Calculations on an H atom (neighbours In at 1.78 Å (which has 3 O), In at 2.12 Å (5 O); nearest O at 2.61 and 2.70 Å) at an O vacancy with one H 2.3 Å away (charge 0; as H on metal; the missing O was bonded to 4 In; the metals nearest to the vacant site are In at 1.9 Å, In at 2.3 Å, In at 2.6 Å, In at 2.8 Å and In at 3.5 Å) in a-In–Ga–Zn–O with cation ratio In:Ga:Zn = 2:1:1 with LAK on r2SCAN geometries (remark: not checked against measurements; a learned potential made the glass; this form is never the stable one in HSE06) yield a ¹H isotropic hyperfine coupling constant of 40.4 MHz, a ¹H HFCC (smallest-magnitude principal component) of 38.7 MHz, a principal ¹H hyperfine coupling constant of intermediate magnitude of 39.0 MHz and a largest-magnitude principal value of the ¹H hyperfine tensor of 43.4 MHz.

With LAK on r2SCAN geometries, we obtain for an H atom (neighbours Ga at 1.60 Å (which has 3 O), Zn at 1.82 Å (3 O); nearest O at 2.64 and 2.66 Å) at an O vacancy holding one H (charge 0; as H on metal; the missing O was bonded to 2 Ga and 1 Zn; nearest metals Zn at 1.6 Å, Ga at 2.0 Å, Ga at 2.6 Å, Ga at 3.2 Å and Zn at 3.2 Å) in amorphous Ga-Zn oxide (Ga:Zn = 1:2) (remark: not checked against measurements; a learned potential made the glass; it may ionize in a larger cell; this form is never the stable one in HSE06) a ¹H isotropic hyperfine coupling constant of 5.5 MHz, a ¹H HFCC (smallest-magnitude principal component) of 4.5 MHz, a principal ¹H hyperfine coupling constant of intermediate magnitude of 4.8 MHz and a largest-magnitude principal value of the ¹H hyperfine tensor of 7.4 MHz.

Calculations on an H atom (neighbours Ga at 1.62 Å (which has 3 O), In at 2.13 Å (3 O); nearest O at 2.74 and 2.82 Å) at an O vacancy holding one H (charge 0; as H on metal; the missing O was bonded to 1 In, 1 Ga and 1 Zn; nearest metals Ga at 2.0 Å, In at 2.1 Å, Zn at 2.5 Å, Zn at 3.3 Å and Zn at 3.7 Å) in a-In–Ga–Zn–O with cation ratio In:Ga:Zn = 5:1:6 with r2SCAN meta-GGA (remark: not checked against measurements; a learned potential made the glass; it may ionize in a larger cell; this form is never the stable one in HSE06) yield a ¹H isotropic hyperfine coupling constant of 97 MHz, a ¹H HFCC (smallest-magnitude principal component) of 91.0 MHz, a principal ¹H hyperfine coupling constant of intermediate magnitude of 94.0 MHz and a largest-magnitude principal value of the ¹H hyperfine tensor of 104 MHz.

With LAK on r2SCAN geometries, we obtain for an H atom (neighbours Ga at 1.64 Å (which has 3 O), Ga at 1.73 Å (3 O); nearest O at 2.31 and 2.55 Å) at an O vacancy holding one H (charge 0; as H on metal; the missing O was bonded to 2 Ga and 1 Zn; nearest metals Ga at 1.9 Å, Ga at 2.1 Å, Zn at 2.5 Å, Zn at 2.8 Å and Zn at 2.8 Å) in amorphous Ga-Zn oxide (Ga:Zn = 1:5) (remark: not checked against measurements; a learned potential made the glass; it may ionize in a larger cell; this form is never the stable one in HSE06) a ¹H isotropic hyperfine coupling constant of 5.5 MHz, a ¹H HFCC (smallest-magnitude principal component) of 4.4 MHz, a principal ¹H hyperfine coupling constant of intermediate magnitude of 4.6 MHz and a largest-magnitude principal value of the ¹H hyperfine tensor of 7.4 MHz.

Calculations on an H atom (neighbours Zn at 1.66 Å (which has 3 O), Zn at 1.76 Å (3 O); nearest O at 2.67 and 2.84 Å) at an O vacancy holding one H (charge 0; as H on metal; the missing O was bonded to 1 Ga and 3 Zn; nearest metals Zn at 1.8 Å, Zn at 2.0 Å, Ga at 2.2 Å, Zn at 2.5 Å and Zn at 3.2 Å) in a-In–Ga–Zn–O with cation ratio In:Ga:Zn = 1:3:6 with HSE06 on r2SCAN geometries (remark: not checked against measurements; a learned potential made the glass; this form is never the stable one in HSE06) yield a ¹H isotropic hyperfine coupling constant of 57.1 MHz, a ¹H HFCC (smallest-magnitude principal component) of 53.3 MHz, a principal ¹H hyperfine coupling constant of intermediate magnitude of 53.5 MHz and a largest-magnitude principal value of the ¹H hyperfine tensor of 64.6 MHz.

With HSE06 on r2SCAN geometries, we obtain for an H that isn't a hydroxyl's at an O vacancy holding one H (charge 0; with one electron trapped on metals) in amorphous In-Ga-Zn oxide (In:Ga:Zn = 1:4:1) (remark: not checked against measurements; a learned potential made the glass; such forms are almost never the stable ones; most sites may ionize in a larger cell; some sites aren't minima in HSE06; some sites have a separate and much higher structure than the next lower charge's) an isotropic ¹H hyperfine coupling, mean over the 3 sites where it's bonded to 1 In and 1 Ga of 50 MHz.

Calculations on an H atom (neighbours Zn at 1.76 Å (which has 3 O), Ga at 1.80 Å (3 O); nearest O at 2.64 and 2.67 Å) at an O vacancy holding one H (charge 0; as H on metal; the missing O was bonded to 2 Ga and 1 Zn; nearest metals Ga at 1.8 Å, Zn at 2.0 Å, Ga at 2.4 Å, Ga at 2.6 Å and Zn at 3.2 Å) in a-GaZnO (Ga:Zn = 2:1) with LAK on r2SCAN geometries (remark: not checked against measurements; a learned potential made the glass; it may ionize in a larger cell; this form is never the stable one in HSE06) yield a ¹H isotropic hyperfine coupling constant of 91 MHz, a ¹H HFCC (smallest-magnitude principal component) of 85.0 MHz, a principal ¹H hyperfine coupling constant of intermediate magnitude of 86.0 MHz and a largest-magnitude principal value of the ¹H hyperfine tensor of 102 MHz.